| Compound | Symmetry | System | Method | Remark | Result |
|---|---|---|---|---|---|
| Ge1 Hf1 Ru1 | P$\bar{6}$2m, no. 189 | structure optimized with r2SCAN | HSE06 + Boltzmann transport with a constant mean free path | not checked against measurements | orbital MR (B ⊥ I, Bλ = 100 T nm, three-axis average) 1.2 %; orbital MR (B ⊥ I, Bλ = 1000 T nm, three-axis average) 51 %; longitudinal orbital magnetoresistance Δρ/ρ at Bℓ = 100 T nm, averaged over three axes 0.43 %; longitudinal orbital magnetoresistance Δρ/ρ at Bℓ = 1000 T nm, averaged over three axes 12 % |
| methylated amorphous SiO2 (a model of SiOCH), with 2.8 Si-CH3 and 1.4 OH per nm², carrying the product of Ru(chd)(CO)3 → Ru(chd)(CO)2* + CO | - | reaction Ru(chd)(CO)2* + H2 → RuH(CO)2(chd·H)* (and then RuC8H10O2 leaves to the gas), cell footprint 1.45 nm² | HSE06-D3(BJ)//r2SCAN+rVV10 | not checked against measurements; one patch of a glass that a learned potential made; the slab may have a lower form | E$_{TS}$ − E$_{IS}$, with the adsorbed state as initial state (IS) 0.35 eV; transition-state energy relative to the separated reactants 0.24 eV; largest barrier from a minimum on the path itself 0.68 eV; reaction energy to the adsorbed products, relative to the separated reactants -0.69 eV; overall energy change of reaction from isolated reactants to isolated products 0.04 eV; desorption energy of the gaseous by-product 0.73 eV |
| near-interface V_N, Si$_{3}$N$_{4}$ on the polar faces of Al$_{0.25}$Ga$_{0.75}$N | - | 0.8 Å into the Al0.25Ga0.75N from interface 2, the N face, (000-1), of Al0.25Ga0.75N against Si3N4, at a site bonded to 3 Ga + 1 Si, Fermi level at the VBM of Al0.25Ga0.75N, against N2 molecules | HISS | one site in one model; not checked against measurements | defect formation energy E$_{f}$ for q = +3 -0.66 eV; defect formation energy E$_{f}$ for q = +2 0.73 eV; defect formation energy E$_{f}$ for q = +1 1.62 eV; defect formation energy E$_{f}$ for q = 0 4.93 eV; defect formation energy E$_{f}$ for q = -1 8.39 eV; defect formation energy E$_{f}$ for q = -2 13.01 eV |
| 4H-SiC | P63mc | As on Si's site next to N on C's site, 4H polytype, charge +1, spin 1/2, on the hexagonal site of C and the quasi-cubic site of Si, about Cs symmetry, nucleus: As with 3 C at 1.92 Å, part of the defect and with the most spin | DFT-HSE06 | the isotropic part lacks core polarization; in a test radical the isotropic part was over 25% off the all-electron value | arsenic-75 hyperfine tensor eigenvalue with the smallest absolute value 1756 MHz; ⁷⁵As principal hyperfine coupling constant of intermediate magnitude 1758 MHz; largest-magnitude principal value of the ⁷⁵As hyperfine tensor 2224 MHz |
| two-HF pathway for Si–N cleavage of the silicon nitride model cluster Si(NH$_{2}$)$_{3}$-N(SiH$_{3}$)$_{2}$ in water | - | associative mechanism, 3 additional explicit waters, preformed etchant complex at 1 mol/L | ωB97M-V/SMD//B3LYP-D4 | this method missed its lab check | Gibbs free energy change for forming the third intermediate (adduct) from the isolated reactants at 25 °C -101.6 kJ mol⁻¹; relative Gibbs energy of TS4 (2 H transfers, 25 °C, separated reactants taken as zero) -22.0 kJ mol⁻¹; Gibbs free energy of the fourth intermediate (adduct) relative to the separated reactants at 25 °C -37.2 kJ mol⁻¹; Gibbs free energy of the fifth transition state (Si–N bond cleavage) relative to the separated reactants at 25 °C -32.3 kJ mol⁻¹; free energy of the product complex with respect to the isolated reactants at 25 °C -109.2 kJ mol⁻¹ |
| amorphous Al$_{2}$O$_{3}$ surface bearing 7.2 OH groups per nm² | - | reaction [C5H7O2]* + Mo(C6H6)2 → [C5H7O2]Mo(C6H6)* + C6H6 at a full inhibitor layer of acetylacetone (enol) (bound by Hacac + OH* → C5H7O2* + H2O; 3.6 per nm²), less one molecule per cell,, 1.11 nm² supercell, gas pressure 10 Pa | transition-state theory on r2SCAN+rVV10 | not checked against measurements; one patch of a glass that a learned potential made; the slab has a lower form; with estimated vibrations | Arrhenius activation energy of the gaseous product's desorption step, 250 °C 0.35 eV; log10 of the pre-exponential factor for product desorption in s⁻¹ at 250 °C 15.4; log10 of the desorption rate constant of the gaseous product in s⁻¹ at 250 °C 12.1 |
| clean ruthenium (0001) surface | - | (2,4-dimethylpentadienyl)(ethylcyclopentadienyl)ruthenium adsorbed on a full inhibitor layer of trimethoxy(propyl)silane (bound by Si(nPr)(OMe)3 → SiC6H15O3* + ½ H2; 1.9 per nm²), less one molecule per cell,, cell footprint 1.57 nm² | transition-state theory on rev-vdW-DF2//r2SCAN+rVV10 | not checked against measurements; with estimated vibrations | k$_{B}$ T² d ln k$_{des}$/dT for molecular desorption at 250 °C 1.06 eV; lg(k$_{des}$/s⁻¹), molecular desorption, T = 150 °C 5.3; lg(k$_{des}$/s⁻¹), molecular desorption, T = 250 °C 7.7; lg(k$_{des}$/s⁻¹), molecular desorption, T = 350 °C 9.4 |
| a-GaZnO (Ga:Zn = 1:1) | - | O atom (neighbours Ga at 1.88 Å (which has 4 O), Ga at 1.92 Å (4 O), Ga at 1.98 Å (4 O); 1.92 Å from the defect) at an O vacancy (charge +2; the missing O was bonded to 2 Ga and 2 Zn; nearest metals Ga at 1.8 Å, Ga at 2.4 Å, Zn at 2.5 Å, Zn at 2.8 Å and Zn at 2.8 Å) | LAK on r2SCAN geometries | such values missed their lab check; a learned potential made the glass; includes a lasting rearrangement of the glass | electric quadrupole coupling constant C_Q of the O-17 nucleus 5.81 MHz; quadrupole asymmetry parameter η 0.30 |
| gaseous Ru(allyl)Br(CO) | - | name: (allyl)bromo(carbonyl)ruthenium | ωB97X-D3(BJ) | - | shortest central atom–ligand distance d(Ru–C) 1.788 Å; longest Ru–C distance from the central atom to a ligand 2.137 Å; d(Ru–Br) 2.386 Å; Br–Ru–C angle 103 °; Br-Ru-allyl angle 161 degrees; C-Ru-allyl angle 96 degrees |
| transition state of the gas-phase oxidative addition Cu(hfac) + Si2H6 → Cu(SiH3)2(hfac) | - | singlet path, step 2 of 2; hfac: hexafluoroacetylacetonate | ωB97X-D3(BJ) | - | unsigned imaginary frequency ν$_{i}$ 77 cm^-1; sum of Hirshfeld atomic charges Σq over the fragment from reactant 1 -0.07 e |
| trifluoroacetylacetone (enol) adsorbed on hydroxylated monoclinic ZrO2(-111), with 4.5 bridging OH per nm² | - | coverage 0.75 per nm², intact | HSE06-D3//r2SCAN+rVV10 | not checked against measurements; at best metastable, as a reacted form is lower in r2SCAN+rVV10; a bond of the surface opens | ΔE$_{ads}$ (negative means binding) -1.81 eV |
| clean molybdenum (110) surface | - | reaction MoO2Cl2 → MoOCl2* + O* at a full inhibitor layer of ethanol (bound by EtOH → C2H5O* + ½ H2; 5.9 per nm²), 1.54 nm² supercell, gas pressure 10 Pa | transition-state theory on rev-vdW-DF2//r2SCAN+rVV10 | not checked against measurements; from a constrained structure, not a true saddle; the adsorbed precursor is ionized, so this holds only at about one per cell; the inhibitors move aside, over an unknown barrier; the rate leaves out the wait in a deeper state, so may be far too fast; the top may be a constrained point on the way into the layer; with estimated vibrations | log10 of the net rate per site in s⁻¹ at 250 °C, ignoring competing reactions 3.9; log10 of the net rate per site in s⁻¹ at 400 °C, ignoring competing reactions 3.2; log10 of the net rate per site in s⁻¹ at 550 °C, ignoring competing reactions 2.6 |
| reduced-density amorphous InGaZnO$_{4}$ (ρ = 4.75 g cm⁻³) | - | 24 Zn atoms, defect-free, melt-quenched sample 1 | DFT-r2SCAN | such values missed their lab check; a learned potential made the glass | ⁶⁷Zn C_Q magnitude averaged over all sites 29.9 MHz; site-averaged magnitude of the ⁶⁷Zn NMR quadrupolar coupling C_Q (4 sites with 3 O in the first coordination shell) 55.1 MHz; site-averaged magnitude of the ⁶⁷Zn NMR quadrupolar coupling C_Q (19 sites with 4 O in the first coordination shell) 25.2 MHz |
| a single Ru adatom on bare InP(110) | - | - | HSE06+D3(BJ)//r2SCAN+rVV10 | the same calculation in r2SCAN+rVV10 missed its lab check on metal adatoms; the adatom is metastable, as it's lower once it enters or rearranges the surface; it lies within the top layers, so is no ordinary adatom | atomic adsorption energy with respect to the isolated atom (negative means binding) -3.459 eV |
| B1 Pd2 | Pnnm, no. 58 | r²SCAN meta-GGA geometry, axes labelled b, a, c from longest to shortest | DFT-r2SCAN | - | mean Fermi velocity v$_{F}$ 8.29 ×10⁵ m/s |
| Al2 Sc1 | Fd$\bar{3}$m, no. 227 | antisite mixing between the sublattices, LRO parameter 0.76, ordered = 1, random = 0 | DFT-PBEsol | - | root mean square deviation (RMSD) of atomic positions from the lattice sites 0.14 Å; largest principal strain against the perfect crystal at equal volume (in any cell, uncertain by up to 2 points) 0.4 % |
| GaAs(110), with one OH on each top Ga and one H on each top As | - | etch step *Ga + *OH + HF(g) → *Ga-F + H2O(g) (HF turning OH into H2O), 1.35 nm² cell | ωB97M-V//r2SCAN+rVV10 | not checked against measurements; the surface is metastable, as it has a lower form | pre-reaction adsorption energy, negative for a bound state -0.80 eV; ΔE$_{r}$ from isolated reactants to desorbed products -0.38 eV; reaction energy with products still adsorbed, relative to the separated reactants -0.87 eV; product desorption energy 0.50 eV |
| Cu1 S2 | Pnnm, no. 58 | - | DFT-r2SCAN | not checked against measurements | square of the intraband plasma energy along the a axis 32.0 eV²; (ħω_p,b)² 19.4 eV²; square of the intraband plasma energy along the c axis 23.0 eV² |
| gas-phase ion-pair formation e⁻ + SiH2(nPr) → SiH2⁻ + nPr⁺ (rearranged) + e⁻ | - | - | ωB97M-V//ωB97X-D3(BJ) | not checked against measurements | thermodynamic threshold (T = 0 K) 8.61 eV |
| SiO$_{2}$ on (001) germanium | - | model's only Ge atom bonded to two Ge, one O and one Si in the Ge in a stack | PBEsol on HSE06 geometries | atoms' shifts narrowly missed their lab check; one small model of the interface | initial-state Ge 2p binding-energy shift (relative to the mean line inside the Ge) -0.09 eV |
| Ir1 Sn2 | Fm$\bar{3}$m, no. 225 | - | RPBE + Boltzmann transport with electron-phonon scattering | the same calculation in r2SCAN missed its lab check on Hall coefficients for a constant mean free path | low-field Hall coefficient R$_{0}$ at T = 295 K 3.81 ×10⁻¹⁰ m³/C; phonon-limited Hall mobility μ$_{H}$ at 295 K 21 cm2/V·s |
| free pair of neutral aluminum and rubidium atoms | - | zero of energy at infinitely separated atoms, lowest electronic state obtained | scalar-relativistic ωB97M-V | not checked against measurements | interaction energy ΔE$_{int}$ at 0.2 Å 9111.3 eV; interaction energy ΔE$_{int}$ at 0.25 Å 5679.0 eV; interaction energy ΔE$_{int}$ at 0.3 Å 3699.9 eV; interaction energy ΔE$_{int}$ at 0.35 Å 2526.6 eV; interaction energy ΔE$_{int}$ at 0.4 Å 1803.5 eV; interaction energy ΔE$_{int}$ at 0.45 Å 1335.1 eV |
| C$_{2}$H$_{4}$ over chlorinated rutile TiO$_{2}$(110) bearing Cl at 2.6 nm⁻² in terminal and 2.6 nm⁻² in bridging sites | - | associative (non-dissociative) adsorption at 0.87 nm⁻² | ωB97M-V//r2SCAN+rVV10 | not checked against measurements; depends on the slab's thickness | ΔE$_{ads}$ (negative means binding) -0.59 eV |
| surface reaction cyclo[CH$_{2}$CH$_{2}$CH$_{2}$CH$_{2}$CHCH](ads) → cyclo[CH$_{2}$CH$_{2}$CH$_{2}$CHCHCH](ads) + H(ads) on Cu(111) | - | - | optB88-vdW//rev-vdW-DF2 | not checked against measurements | ΔE$_{rxn}$ (species adsorbed separately) 0.65 eV |
| gas-phase reaction Al(CH3CH(CH2)CH3)2(CH3) → Al(CH3CH(CH2)CH3)(CH3) + CH3CH(CH2)CH3 | - | - | rev-vdW-DF2//PBE0-D3(BJ) | not checked against measurements | Δ$_{r}$H(298 K) 305.9 kJ mol⁻¹ |
| tetragonal (P42/nmc) HfO$_{2}$:Mg with Mg at a cation-site fraction of 6.25% and compensating V_O at an O-site fraction of 3.12% | - | relaxed lattice parameters and positions (zero stress), one Hf$_{30}$Mg$_{2}$O$_{62}$ SQS, no configurational averaging | r2SCAN+rVV10 | the tetragonal cell is distorted, and is tetragonal only on average | crystallographic density 10.101 g/cc; effective phonon frequency of the polar modes 227 cm^-1 |
| diamond cubic Si | Fd-3m | Al on Si's site next to interstitial O, charge -1, atom: O with 1 Si at 1.59 Å and 1 Al at 1.69 Å, part of the defect | HSE06 ΔSCF on r2SCAN geometries | such values missed their lab check; one k-point can split like atoms by about 0.3 eV | O 1s XPS chemical shift vs. interstitial O (q = 0) -1.40 eV |
| β-Si3N4(0001) with 6.0 OH and 6.0 NH per nm² | - | etch step (*N)2(*NH)SiF + HF(g) + HF(g) → (*N)(*NH)SiF2 + *NH + HF(g) (HF breaking the Si-N back bond (to *N), with a second HF as the proton's relay), 1.50 nm² cell | HSE06-D3(BJ)//r2SCAN+rVV10 with a CCSD(T) cluster correction | r2SCAN+rVV10 missed its lab check on barriers; the surface is metastable, as it has a lower form | E(TS) − E(adsorbed reactants) 1.29 eV; transition-state energy relative to the separated reactants 0.49 eV; reverse activation energy relative to the adsorbed products 0.65 eV |
| first intermediate in the aqueous cleavage of the Si-Si bond of Si(SiH3)2(OH)-SiH3 (a cluster model of silicon) by two HF | - | 3 further explicit waters, etchant at 1 mol/L, its parts already together, associative path; at this point: adduct | ωB97M-V/SMD//B3LYP-D4 | - | Si-Si Wiberg bond order (bond to the leaving group) 0.83; central Si atomic charge (IAO) 0.69 e; partial charge on the leaving silicon from intrinsic atomic orbital analysis 0.19 e; WBI(Si–F, new bond) 0.28 |
| gaseous SiCl2(NMe2) | - | name: dichloro(dimethylamido)silicon | ωB97X-D3(BJ) | - | distance between the central Si atom and a coordinating Cl atom 2.065 Å; d(Si–N) 1.707 Å; Cl-Si-Cl bond angle 109 °; Cl–Si–N angle 108 ° |
| dissociative attachment process e + MgCl(NH$_{2}$) → Cl⁻ + Mg(NH$_{2}$) in the gas phase | - | - | PBE0-D3(BJ)//ωB97X-D3(BJ) | not checked against measurements | thermodynamic threshold (T = 0 K) 1.20 eV |
| prereaction complex for the ligand exchange Al(CH$_{3}$)$_{2}$Cl(g) + Zn(C$_{2}$H$_{5}$)$_{2}$(g) → Al(C$_{2}$H$_{5}$)(CH$_{3}$)Cl(g) + Zn(C$_{2}$H$_{5}$)(CH$_{3}$)(g) | - | singlet state | ωB97X-D3(BJ) | - | ΔS(298 K, 1 bar) relative to separated reactants -185.6 J/(mol K); bond length d_Cl–Zn of the additional bond between the two reacting species 2.46 Å; MBO of the extra Cl–Zn bond between the two reactants 0.45; sum of Hirshfeld atomic charges Σq over the fragment from reactant 1 -0.17 e |